With GGA-PBEsol, we obtain for the band of the N-C stretch of CH3 bonded to N (mixed with the C-C stretch of CH3 bonded to C; 2 modes per cell) at the reacting site after the step O-H* + O-Hf(NEtMe)3* → (O)2Hf(NEtMe)2* + HNEtMe (earlier: Hf(NEtMe)4 binds at O-H and loses NEtMe as HNEtMe) on a-SiO2 surface at a coverage of 4.1 OH/nm² (lateral cell size 1.5 nm²) (remark: not checked against measurements; one small patch, and a learned potential made the glass; the product may have lower forms; rough, from few k-points) an IIR per cell (in-plane, x + y) of 310 km/mol.
Calculations on the band of the Hf-Cl stretch of Cl bonded to Hf (mixed with the skeletal bend at Hf bonded to three Cl and three O; skeletal bend at Hf bonded to Cl and six O; one mode per cell) at the reacting site before the step O-H* + O-HfCl3* → (O)2HfCl2* + HCl (earlier: HfCl4 binds at O-H and loses Cl as HCl) on hydroxylated m-HfO2(-111) with 2.3 terminal and 2.3 bridging OH groups per nm² (lateral cell size 1.3 nm²) with r2SCAN+rVV10 (remark: not checked against measurements; less sure, as it couples to atoms that were held) yield an integrated IR absorption intensity per cell, polarised along the surface normal of 19 km/mol.
Calculations on the band of the bend of SiH bonded to Ge and two Si (mixed with the bend of SiH bonded to three Si; 2 modes per cell) at the reacting site after the step SiH2Cl2(g) → SiHCl2* + H* (at two bonded surface atoms (bare Ge and bare Ge)) on otherwise H-covered Si(110) (1.3 nm² cell) with r2SCAN+rVV10 (remark: not checked against measurements; this method's intensities are noisy on Si and Ge, and weak ones by twofold or more; the product may have lower forms) yield an integrated IR absorption intensity per cell, polarised along the surface normal of 2.4 km/mol.
Calculations on the band of the rock of CH3 bonded to Si (the highest in wavenumber of 3 such; 3 modes per cell) at the reacting site after the step Si-H* + SiMe3(NMe2) → Si-SiMe3* + HNMe2 on Si0.5Ge0.5(100)-(2×1) at 1 ML H coverage (one H on each dimer atom) (lateral cell size 1.2 nm²) with r2SCAN+rVV10 (remark: not checked against measurements; this method's intensities are noisy on Si and Ge, and weak ones by twofold or more; one random arrangement of the alloy; the product may have lower forms) yield an integrated IR absorption intensity per cell, polarised along the surface normal of 78 km/mol.
Calculations on the band of the N-H stretch of hydrogen-bonded NH2 bonded to Al (one mode per cell) at the reacting site after the step N-H* + SiMe3(NMe2) → N-SiMe3* + HNMe2 on AlN(10-10) surface with each top-layer Al capped by one NH2 and each top-layer N by one H (lateral cell size 0.9 nm²) with rev-vdW-DF2 (remark: not checked against measurements; the product may have lower forms) yield an integrated IR absorption intensity per cell, polarised along the surface normal of 0.8 km/mol.
With GGA-PBEsol, we obtain for the band of the N-H stretch of weakly hydrogen-bonded NH bonded to two Si (mixed with the N-H stretch of hydrogen-bonded NH bonded to two Si; one mode per cell) at the reacting site after the step Mo(CO)6 → Mo(CO)5* + CO on β-Si3N4(0001) with 6.0 NH2 and 6.0 NH per nm² (1.5 nm² cell) (remark: not checked against measurements; the product may have lower forms) an integrated IR absorption intensity per cell, polarised along the surface normal of 6.6 km/mol.
With r2SCAN+rVV10, we obtain for the band of the C-H stretch of CH3 bonded to O (one mode per cell) at the reacting site after the step O-H* + Hf(MeCp)2Me(OMe) → O-Hf(MeCp)2(OMe)* + CH4 on hydroxylated α-Al2O3(0001) with a bridging OH density of 15.3 nm⁻² (lateral cell size 1.4 nm²) (remark: not checked against measurements; the product may have lower forms) an integrated IR absorption intensity per cell, polarised along the surface normal of 16 km/mol.
Calculations on the band of the Ta-O stretch of OH bonded to Ta (mixed with the bend of OH bonded to Ta; the lower in wavenumber of 2 such; one mode per cell) on a-Ta2O5 surface at a coverage of 4.7 OH/nm² (lateral cell size 1.3 nm²) with r2SCAN+rVV10 (remark: not checked against measurements; one small patch, and a learned potential made the glass; less sure, as it couples to atoms that were held) yield an integrated IR absorption intensity per cell, polarised along the surface normal of 30 km/mol.